First-principles data

α-quartz SiO2 [P3221], C_O–P_Si pair, charge 0, spin 1/2, about C1 symmetry; r²SCAN on HSE06 geometries; net spin magnetization summed over all C sites: 0.78 electrons; net spin magnetization summed over all O sites: 0.14 electrons; net spin magnetization summed over all P sites: 0.06 electrons; net spin magnetization summed over all Si sites: 0.02 electrons
low-density amorphous structure of InGaZnO4 at 5.53 grams per cubic centimetre, O atom (bonded to 1 In, 1 Ga and 1 Zn; 2.90 Å from the defect) at an O vacancy holding two H (charge +2; as one H on metal and a hydroxyl; the missing O was bonded to 2 In, 1 Ga and 1 Zn; nearest metals Ga at 1.7 Å, Zn at 2.0 Å, In at 2.6 Å, In at 2.9 Å and Ga at 3.1 Å); r2SCAN (remark: such values missed their lab check; a learned potential made the glass); ¹⁷O C_Q: 5.67 MHz; quadrupolar asymmetry parameter ηQ: 0.37
Si(100)-(2×1):H with one H per dimer atom, reaction AsH3 → AsH2* + H* (opening one of the surface's Si-Si bonds), 1.18 nm² cell; HSE06-D3(BJ)//r²SCAN+rVV10 (remark: r2SCAN+rVV10 missed its lab check on barriers); activation energy Ea referenced to the adsorbed state: 1.70 eV; ETS − E(separated reactants): 1.37 eV
SiH2I2 adsorbate on OH/NH-terminated β-Si3N4(0001) (6.0 OH nm⁻², 6.0 NH nm⁻²), coverage 0.67 per nm², intact; r²SCAN+rVV10 (remark: the surface is metastable, as it has a lower form); adsorbate net charge from Bader analysis: 0.05 e; vacuum level shift ΔE_vac due to adsorption: -0.08 eV